DFT results

| Formula | Symmetry | Case | Method | Remark | Result |
|---|---|---|---|---|---|
| reaction (MeCp)* → cyclo[C(CH2)CHCHCHCH]* + H* on Pt(111) | - | - | harmonic transition-state theory on rev-vdW-DF2 | this method missed its lab check on barriers | log10 of the forward rate constant in s⁻¹ (200 °C) 6.5; log10 of the forward rate constant in s⁻¹ (300 °C) 7.7; log10 of the forward rate constant in s⁻¹ (400 °C) 8.6; log10 of the backward rate constant in s⁻¹ (300 °C, per site at unit coverages) 3.8 |
| amorphous InGaZnO_x (In/Ga/Zn molar ratio 4/2/3) | - | In atom (neighbours O at 2.02, 2.14, 2.19, 2.26 and 2.29 Å; H at 1.94 Å; nearest metal In at 3.07 Å; 1.94 Å from the defect) at an O vacancy holding two H (charge +2; as one H on metal and a hydroxyl; the missing O was bonded to 3 In and 1 Zn; nearest metals In at 2.0 Å, Zn at 2.1 Å, In at 2.3 Å, In at 2.7 Å and Ga at 3.1 Å) | LAK ΔSCF on r2SCAN geometries | not checked against measurements; a learned potential made the glass; without the cell's charged background, about 0.2 eV higher per unit of positive charge | core-level In 3d binding-energy shift (relative to its element's mean in the defect-free film) -0.16 eV |
| Σ41 (910)[001] symmetric tilt grain boundary in bcc W | - | - | PBEsol + Landauer transport | the same calculation in r2SCAN missed its lab check | specific resistance 0.524 fΩ m²; mean electron reflection probability 33.5 %; Landauer conductance per area 0.6391 ×10¹⁵ S/m² |
| polar orthorhombic (Pca21) HfO2 with Ta on 3.12% of the cation sites and N on 1.56% of the anion sites | - | stress-free, one quasi-random Hf31TaO63N cell, uniform polarization reversal through the tetragonal structure | PBEsol | the same calculation in r2SCAN+rVV10 missed its lab check; real films switch at far lower fields | intrinsic coercive field from the path's steepest slope (forward) 18.7 MV/cm; intrinsic coercive field from the path's steepest slope (backward) 19.2 MV/cm |
| SiMe2(OMe)2 adsorbed on hydroxylated α-Al2O3(0001), with 15.3 bridging OH per nm² | - | molecular adsorption, coverage 0.73 nm⁻² | r2SCAN+rVV10 | - | deformation energy of the surface 0.05 eV; deformation energy of the adsorbate 0.10 eV; interaction energy of the deformed adsorbate and surface -0.94 eV; nonlocal dispersion term of the adsorption energy -0.40 eV |
| cubic cobalt disilicide (CoSi₂) | Fm3̄m, cubic | vacancy-assisted Au migration, substitutional on the Si site, paired with V_Si | r2SCAN | this method missed its lab check | activation energy of diffusion at a fixed vacancy concentration 0.54 eV |
| gaseous Al(nPr)Cl2 | - | name: dichloro(propyl)aluminium | PBE0-D3(BJ)//ωB97X-D3(BJ) | not checked against measurements | adiabatic electron affinity 0.93 eV; anion vertical detachment energy 2.00 eV |
| zinc–iridium neutral-atom pair in isolation | - | lowest state identified, atoms colliding head-on, vs. initial relative kinetic energy | scalar-relativistic CCSD(T) | not checked against measurements; lacks spin-orbit coupling, which matters here; less sure, as one determinant describes the pair poorly | distance of closest approach (at 1 eV) 1.956 Å; distance of closest approach (at 3 eV) 1.802 Å; distance of closest approach (at 10 eV) 1.607 Å; distance of closest approach (at 30 eV) 1.376 Å |
| conversion of H₂O₂ and SiH(OH)(AsH₂)(SiH₃) to H₂O and Si(OH)₂(AsH₂)(SiH₃) in an aqueous medium | - | 1 M in pure H2O, no dissociation, no explicit solvent waters | ωB97M-V/C-PCM//B3LYP-D4 | checked against only a few measurements | Gibbs energy of reaction at 25 °C -433.9 kJ/mol |
| bare Co(0001) | - | surface Co atom (bonded to 9 Co, and to In of the adsorbate; level with the adsorbate-free surface's top heavy atom; one of 3 alike) beside reacted InMe3 (split into CH3In (on Co) and 2 × CH3 (on Co)), coverage 1.19 per nm² | RPBE ΔSCF on r2SCAN+rVV10 geometries | its lab check passed, but had no case like this; its calibration, in a metal, may not carry over; other products may be lower; about the mean of a spin-split line | core-level Co 2p3/2 binding energy (from the Fermi level, calibrated to one measured line) 778.11 eV |
| the gas-phase addition MoOCl3 + H2 → MoH(OH)Cl3 | - | - | CCSD(T)//ωB97X-D3(BJ) | not checked against measurements | reaction enthalpy at 298 K 82.7 kJ/mol |
| wurtzite aluminum nitride | P6₃mc, hexagonal | Fe-for-Al substitution, neutral defect with 5 unpaired electrons | PBEsol | - | distance from Fe to N (the 3 nearest N) 1.95 Å; stretching force constant between Fe and N (the 3 nearest N) 8.3 eV/Å²; distance from Fe to N (the 4th nearest N) 1.96 Å; stretching force constant between Fe and N (the 4th nearest N) 7.2 eV/Å² |